Computed values

| crystal | space group | method | remark | result |
|---|---|---|---|---|
| orthorhombic CaYSi<sub>3</sub> | #63 | r2SCAN meta-GGA | - | mean Bader charge (Ca) 1.29 e; mean Bader charge (Y) 1.61 e; mean Bader charge (Si) -0.97 e |
| orthorhombic Y<sub>4</sub>Bi<sub>3</sub>As | #65 | r2SCAN+rVV10 | metallic, and in good metals electrons carry most of the heat | bulk over shear modulus 1.59; longitudinal sound speed 4.00 km/s; transverse sound speed 2.34 km/s; mean sound speed 2.60 km/s; Debye temperature 250 K; minimum lattice thermal conductivity 0.51 W/(m K) |
| tetragonal Ag<sub>12</sub>Zn<sub>3</sub>Al | #123 | r2SCAN meta-GGA | - | nearest neighbours (Ag–Ag) 2.85 Å; nearest neighbours (Ag–Zn) 2.85 Å; nearest neighbours (Ag–Al) 2.86 Å |
| triclinic C<sub>17</sub>H<sub>10</sub>BrNO<sub>3</sub> | #2 | r2SCAN+rVV10 | - | distance to the next valence band 0.05 eV |
| tetragonal VFeNiPt | #119 | r2SCAN meta-GGA | - | states at the Fermi level 0.76 per eV per atom |
| SrMgPd2Si2 | P-3m1 | r2SCAN meta-GGA | - | shear modulus 41.9 GPa; Young's modulus 107 GPa; Poisson ratio 0.28; density 5.43 g/cm³; hydrostatic bulk modulus 81.0 GPa; universal anisotropy index 0.87 |
| triclinic Ba<sub>3</sub>Si<sub>2</sub>B<sub>6</sub>O<sub>16</sub> | #2 | GW (G0W0@r2SCAN) | - | theoretical least direct gap 8.77 eV; quasiparticle weight at valence top 0.81; quasiparticle weight at conduction bottom 0.87; theoretical band gap with spin-orbit coupling 8.68 eV; theoretical least direct gap with spin-orbit coupling 8.77 eV |
| tetragonal ZrPtCu | #107 | r2SCAN meta-GGA | - | energy of formation -0.7 eV per atom |